DFT results

## orthorhombic silver copper sulfide (100) surface [Pnma], slab thickness = 15.9 Å
LDA results
CBM depth below vacuum: 3.52 eV